First-principles data

Crystal & Space group & System & Functional & Remark & Indium-115 isotropic HFC constant [MHz] & Anisotropic ¹¹⁵In hyperfine interaction constant b (A∥ = a + 2b) [MHz] \\
\hline
bixbyite In2O3 & Ia-3 & Hf on In's site next to Mg on In's site, charge +1, spin 1/2, on the In site with 6 O at a mean 2.18 Å and the In site with 6 O at a mean 2.19 Å, about C1 symmetry, nucleus: In with 6 O at 2.12 to 2.32 Å, 4.82 Å from the atom with the most spin & HSE06 & the isotropic part lacks core polarization & -56.0 & 1.43 \\
InP & - & O$_{\mathrm{P}}$–Si$_{\mathrm{In}}$ pair, charge +1, spin 1/2, about Cs symmetry, nucleus: In with 3 P at 2.54 to 2.56 Å, with the most spin, mean of 2 alike & PBEsol on HSE06 geometries & this charge is never the stable one; the isotropic part lacks core polarization & 788 & 60.6 \\
InGaZnO$_4$ & #10 & Hf$_{\mathrm{In}}$–V$_{\mathrm{In}}$ pair, Ga and Zn ordered in rows, charge -1, spin 1/2, on the In site with 6 O at a mean 2.19 Å and the In site with 6 O at a mean 2.19 Å, about C1 symmetry, nucleus: In with 6 O at 2.11 to 2.26 Å, 3.99 Å from the atom with the most spin & PBEsol on HSE06 geometries & the isotropic part lacks core polarization & -13.1 & 0.12 \\